Formula  Symmetry  System  Method  Remark  Result
Ga$_{16}$Mo$_7$O$_{48}$S  Fmmm  -  r²SCANh  -  ΔE$_f$ -1.92 eV per atom
Bi$_4$ZnCe$_2$  P$\bar{4}$m2  -  r²SCAN+rVV10  -  maximum local moment m$_{max}$ 1.03 μB; magnetization 0.00 T; absolute value of the spin polarization at E$_F$ 5 %; ferromagnetic stabilization energy relative to the lowest competing magnetic order -8 meV per magnetic atom
InSe$_2$  C2/m  -  HSE06  -  computed electronic band gap 0.86 eV
chromatite (CrCaO$_4$)  -  (100)-oriented surface  band alignment in G0W0 (on r²SCAN's bands)  -  quasiparticle ionisation energy (IE) from G_0W_0 8.99 eV; EA (G0W0, most stable surface) 4.26 eV
PdLaSb  P6$_3$/mmc  (10$\bar{1}$3)-oriented surface  r²SCAN  -  γ$_{surf}$ 0.97 J m⁻²
ζ-Fe2N-type V$_2$C  -  (102)-oriented surface  LDA  -  workfunction 4.96 eV
Zn$_7$RuO$_{16}$  P1  -  r²SCAN  -  ΔE$_f$ -0.86 eV per atom
RhVAs  Pnma  -  r²SCAN  -  cell volume per atom 14.7 Å³/atom
FeVZr  Amm2  -  r²SCAN  -  bulk modulus B$_0$ 125 GPa
hexagonal GaInO$_3$  P6$_3$/mmc  -  derived from a search for surface states (r²SCAN)  -  bulk bandgap retention at the surface with a semilocal functional 67 %
PdP2  C2/c  (111) surface  r²SCAN  -  γ$_{surf}$ 1.31 J m⁻²
Sc$_6$As$_2$S  P$\bar{6}$2m  -  r²SCAN+rVV10  the magnetic order is undecided  magnetic moment 0.16 μ_B/atom
VBa$_2$S$_4$  P2$_1$/m  -  r²SCAN  -  theoretical density 3.87 g/cm³; energy relative to competing phases 18 meV/atom; E$_{coh}$ 4.83 eV per atom
Ta$_8$Ti$_7$ScC$_{16}$  P$\bar{1}$  -  r²SCAN  -  theoretical density 9.74 g/cm³; energy relative to competing phases 15 meV/atom; E$_{coh}$ 7.83 eV per atom; total DOS at the Fermi energy 0.27 per eV per atom
Pb$_3$Si  P$\bar{4}$m2  (111)-oriented surface  r²SCAN+rVV10  perhaps lowered by a distortion  γ$_{surf}$ 0.34 J m⁻²
Sn$_2$Zn$_2$Sb$_3$As  C2  (31$\bar{1}$)-oriented surface  r²SCAN+rVV10  -  γ$_{surf}$ 0.63 J m⁻²